* gas-phase reaction GaMe2(NHEt) → GaHMe2 + HN=CHMe: ωB97M-V//PBE0-D3(BJ) (remark: not checked against measurements) reaction enthalpy ΔHr at T = 298 K 135.6 kJ/mol, reaction free energy at 298 K and 1 bar 88 kJ/mol, reaction free energy at 500 K and 1 bar 54 kJ/mol, reaction free energy at 700 K and 1 bar 20 kJ/mol
* gas-phase oxidative addition Pt(CH3)2(cod) + HCl → PtH(CH3)2(cod)Cl, cod: 1,5-cyclooctadiene: ωB97X-D3(BJ) (remark: a species has a lower, rearranged form; the path may end in a higher isomer of the product) product Cl-H distance for the bond that was broken 3.97 Å, Mayer bond order of the broken Cl-H bond in the product 0.10, Pt–Cl internuclear separation for the product's new bond 2.44 Å, Mayer bond order of the new Pt-Cl bond in the product 0.67, Pt–H internuclear separation for the product's new bond 1.55 Å, Mayer bond order of the new Pt-H bond in the product 0.80
* amorphous In-Ga-Zn oxide (In:Ga:Zn = 1:4:1), O atom (bonded to 3 Ga and 1 Zn; to 2 Ga and 2 Zn without the defect; 3.97 Å from the defect) at an O vacancy holding one H (charge -1; as H on metal; the missing O was bonded to 3 Ga; nearest metals Ga at 1.8 Å, Ga at 2.0 Å, Ga at 2.3 Å, In at 2.8 Å and Ga at 2.9 Å): DFT (r2SCAN) (remark: not checked against measurements; a learned potential made the glass; metals trap two of the electrons, and in HSE06 such forms are almost never as stable as charge +1; includes a lasting rearrangement of the glass; without the cell's charged background, about 0.2 eV higher per unit of positive charge; with the core hole its sign may differ) O 1s binding energy shift in the initial-state approximation, relative to the O mean in the pristine film -0.40 eV, initial-state ΔBE(O 1s) vs. the same atom without the defect -0.11 eV
* amorphous form of InGaZnO₄, Ga atom (bonded to 4 O; 3.77 Å from the defect) at interstitial H (charge +1; as a hydroxyl; nearest metals Ga at 2.5 Å, Zn at 2.5 Å, Zn at 2.7 Å, Ga at 2.7 Å and Ga at 2.8 Å): DFT (r2SCAN) (remark: such values missed their lab check; a learned potential made the glass; includes a lasting rearrangement of the glass; the sign means little, as η is near 1) ⁷¹Ga C_Q -16.0 MHz, η (EFG) 0.92
* gas-phase dissociative ionization e⁻ + Htriaz → (CH3)2CHNHNNC(CH3)2 + H⁺ + 2 e⁻, parent molecule: 1,3-diisopropyltriazene: r²SCAN-D4//ωB97X-D3(BJ) Eth (thermochemical, 0 K) 16.63 eV
* adsorbed Al(CH₃)₂ on Cu(111): r²SCAN+rVV10//rev-vdW-DF2 (remark: the same calculation in rev-vdW-DF2 missed its lab check) formation energy relative to Al(s), CH₄(g) and H₂(g) 0.41 eV
* amorphous indium-gallium oxide (1:5 In:Ga), H atom (neighbours Ga at 1.57 Å (which has 3 O); nearest O at 2.66 and 2.73 Å) at an O vacancy holding one H (charge 0; as H on metal; the missing O was bonded to 1 In and 2 Ga; nearest metals Ga at 1.9 Å, In at 2.1 Å, Ga at 2.1 Å, Ga at 3.1 Å and Ga at 3.6 Å): LAK on r²SCAN geometries (remark: not checked against measurements; a learned potential made the glass; this form is never the stable one in HSE06) ¹H Fermi contact hyperfine coupling 64.3 MHz, principal ¹H hyperfine coupling constant of least magnitude 58.2 MHz, ¹H hyperfine interaction along the principal axis of second-strongest coupling 59.6 MHz, ¹H A-tensor principal value (largest by absolute value) 75.0 MHz
* gaseous TiCl2(OH), name: dichloro(hydroxo)titanium: ωB97M-V//ωB97X-D3(BJ) (remark: not checked against measurements) vertical IP 8.97 eV, adiabatic ionization energy 8.68 eV, EA_v 0.98 eV
* interstitial Al in amorphous WN, relaxed from the largest voids, site-averaged: DFT (r2SCAN) (remark: not checked against measurements; a learned potential made the glass) solution energy relative to bulk Al -0.79 eV
* gaseous MoCp2(OH)⁻, singlet, anion of: bis(cyclopentadienyl)(hydroxo)molybdenum: ωB97X-D3(BJ) Hirshfeld charge on Mo 0.39 e, q_Hirshfeld per Cp ligand -0.51 e, OH group charge (Hirshfeld) -0.37 e
* the reaction CH3C(CH2)(CH3)N* → CH3C(CH)(CH3)N* + H* on Si-terminated hexagonal MoSi2(10-11): r²SCAN+rVV10//rev-vdW-DF2 (remark: not checked against measurements) energy change of the surface reaction, each species adsorbed on its own -0.45 eV
* the reaction Ir(cyclo[CH2CH2CHCHCH2CHCHCH])(EtCp)* → Ir(EtCp)* + cyclo[CH2CH2CHCHCH2CHCHCH]* on Al/Ir-terminated IrAl(110): harmonic transition-state theory on rev-vdW-DF2 (remark: this method missed its lab check on barriers) 200 °C forward rate constant, log10(k/s⁻¹) 3.6, 300 °C forward rate constant, log10(k/s⁻¹) 5.3, 400 °C forward rate constant, log10(k/s⁻¹) 6.5, log10 of the reverse rate coefficient in s⁻¹ per surface site at 300 °C, for unit coverages of the reacting species 1.4